Calculated properties

Calculations on orthorhombic PdSn (uniaxial strain ∥ [010]: +1.6%, transverse dimensions constant) with r²SCAN yield a density of states within about 0.2 eV of the Fermi energy of 0.241 states/eV per atom, a strain energy of 2.070 meV/atom and a stress along the uniaxial loading direction (positive for tension) of 2.094 GPa.
With SCAN+rVV10, we obtain for TaCo2Al5 [I4/mmm] a density of states within about 0.2 eV of the Fermi energy of 0.164 states/eV per atom.
Calculations on Pt4NiAl2Si3 [Amm2] with HISS (remark: doubtful) yield a density of states within about 0.2 eV of the Fermi energy of 0.220 states/eV per atom.
Calculations on V2Pd3 [I4/mmm] (-3% [110] uniaxial strain) with BLYP yield a density of states within about 0.2 eV of the Fermi energy of 1.041 states/eV per atom.